First-principles data

Q: What does r2SCANh give for Cu3PO4 in P-3m1?
A: The formation enthalpy is -1.31 eV per atom.

Q: What does r2SCAN+rVV10 give for InGe2SbTe5 in P3m1?
A: The formation enthalpy is -0.14 eV per atom.

Task: estimate the r²SCAN result for SnMg3Cs2P4 in Ibam.
Answer: formation enthalpy -0.71 eV per atom

Q: What does r2SCAN+rVV10 give for Hg8Cd15MoSe16S8 in P1?
A: The formation enthalpy is -0.50 eV per atom.

Q: What does r²SCAN give for WTaB2 in Amm2?
A: The formation enthalpy is -0.64 eV per atom.

Task: estimate the HSE06 result for BaHf4N6 in Cmcm.
Answer: formation enthalpy -1.59 eV per atom

Task: estimate the r²SCAN result for MoV2Ti in Immm.
Answer: formation enthalpy -0.04 eV per atom

Task: estimate the r²SCAN result for TaSbO4 in P-1.
Answer: formation enthalpy -2.38 eV per atom

Task: estimate the r2SCAN+U result for Ca8HoCr7F40 in P-1.
Answer: formation enthalpy -3.65 eV per atom

Task: estimate the r²SCAN result for WV3 in Cmmm.
Answer: formation enthalpy -0.03 eV per atom

Q: What does r²SCAN give for NiNb3 in Pm-3n?
A: The formation enthalpy is -0.07 eV per atom.

Q: What does r2SCAN+rVV10 give for ICl in P2_1/c?
A: The formation enthalpy is -0.25 eV per atom.
When ICl (P21/c) is measured, the formation enthalpy is -8.4 kcal/mol (298 K).